We ran PBE0-D3(BJ) on r2SCAN+rVV10 geometries on the reaction Si-Si + H2S → Si-SH + H-Si of one molecule with one Si-Si bond in a-Si:H with 10 at.% H (H<sub>12</sub>Si<sub>108</sub> model) (at one 2.39 Å bond picked for a low transition state, with the attacked Si bonded to 4 Si, and the leaving Si to 4 Si at angles of 94°, 120° and 124° to the bond) (remark: barely checked against measurements; a learned potential made the glass; other bonds change too; probably about 0.2 eV too low, to judge by coupled cluster on molecules) and found that its activation barrier (from the molecule's lowest state beside the bond) is 0.90 eV.
We ran HSE06 on the Mg<sub>Ga</sub>-v<sub>P</sub> complex in GaP (in its lowest form at each charge) (remark: not checked against measurements) and found that its lowest principal value of the elastic dipole (positive if it expands the crystal) (charge 0) is -5.5 eV, its middle principal value of the elastic dipole (positive if it expands the crystal) (charge 0) is -4.6 eV and its highest principal value of the elastic dipole (positive if it expands the crystal) (charge 0) is -0.4 eV.